| crystal | symmetry | method | result |
|---|---|---|---|
| Ba$_{6}$Bi$_{3}$O$_{2}$ | I4/mmm, #139 | r2SCAN+rVV10 | modulus of rigidity 13.8 GPa; modulus of elasticity 36.6 GPa; Poisson ratio 0.32; mass density 6.17 g/cm3; K 34.5 GPa; universal anisotropy index A^U 1.2 |
| ordered Cd$_{0.25}$Zn$_{0.75}$O | Pmn2$_{1}$, #31 | r²SCAN | energy separation between the two highest valence bands 0.00 eV |
| InSn$_{2}$Bi | P4/mmm, #123 | r2SCAN+rVV10 | heat of formation 0.1 eV per atom |
| Sc$_{4}$MnGa$_{3}$ | R$\bar{3}$m, #166 | r²SCAN | N_3d(E$_{F}$) of Sc in states/(eV·Sc atom) 0.85; N_3d(E$_{F}$) of Mn in states/(eV·Mn atom) 0.95; N_4s(E$_{F}$) of Ga in states/(eV·Ga atom) 0.020; N_4p(E$_{F}$) of Ga in states/(eV·Ga atom) 0.25 |
| NbVMn2 | P4/mmm | r²SCAN | V$_{zz}$(Nb) -0.43 ×10²¹ V/m²; asymmetry parameter of the electric field gradient at Nb 0.00; Nb quadrupolar coupling constant C$_{Q}$ (absolute value) 3.31 MHz; highest Nb NQR frequency 0.552 MHz; V$_{zz}$(V) -0.94 ×10²¹ V/m²; asymmetry parameter of the electric field gradient at V 0.00 |
| Eu2CdTl | Fm-3m | r²SCAN | CIE 1976 lightness 80; CIELAB a* -1; CIE 1976 b* coordinate -3; CIELAB chroma C* 4 |
| CaAlGeF | P4/nmm, #129 | r²SCAN | energy separation between the two highest valence bands 0.00 eV |
| Ca2Cu3Ga2 | C2/m | r²SCAN | heat of formation -0.3 eV per atom |
| Ca$_{2}$Ag$_{6}$In | P$\bar{3}$m1, #164 | r²SCAN | V$_{zz}$(In) 0.40 ×10²¹ V/m²; asymmetry parameter of the electric field gradient at In 0.00; In quadrupolar coupling constant C$_{Q}$ (absolute value) 7.38 MHz; highest In NQR frequency 1.23 MHz |
| KRaY(BO$_{3}$)$_{2}$ | R3m, #160 | r2SCAN shifted to the HSE06 gap | photon energy at which the direct absorption coefficient reaches 1 μm⁻¹ 6.78 eV; calculated absorption onset relative to the band gap 1.21 eV; photon energy at which the direct absorption coefficient reaches 10 μm⁻¹ 7.39 eV; absorption coefficient at 589 nm from direct transitions 0.00 per μm; ideal solar cell efficiency for a 0.5 μm thick absorber with direct absorption only 0.0 % |
| ScHf2Co3 | P4/mmm | r²SCAN | bulk resistivity times mean free path along the axis where the product is largest 19.4 ×10⁻¹⁶ Ω m²; spin polarization of the current 72 % |
| Cs2Rb2P2O7 | C2/m | r2SCAN+SOC | spin splitting ΔE$_{VB}$ 0.00 meV; valence-band linear Rashba/Dresselhaus spin-splitting coefficient 0.00 eV Å; conduction band spin-splitting energy 0.00 meV; k-linear conduction-band spin-splitting coefficient 0.00 eV Å |
| Tl$_{2}$CuMnBr$_{5}$ | Cmc2$_{1}$, #36 | HSE | largest sphere-integrated Mn moment magnitude 4.56 μ_B |
| In$_{2}$Bi | Immm, #71 | r2SCAN+rVV10 | interband ε$_{2}$ at 0.5 eV 45; interband ε$_{2}$ at 0.75 eV 27; interband ε$_{2}$ at 1 eV 37; interband ε$_{2}$ at 1.25 eV 44; interband ε$_{2}$ at 1.5 eV 32; interband ε$_{2}$ at 2 eV 18 |
| Th2Zn17-type Gd$_{2}$Fe$_{17}$ | - | r²SCAN | average atomic basin volume of gadolinium from Bader analysis 16.8 Å^3; average atomic basin volume of iron from Bader analysis 13.5 Å^3 |
| Li$_{2}$PbPuCl$_{8}$ | P$\bar{1}$, #2 | r2SCAN+U | atomic volume 29 A^3/atom |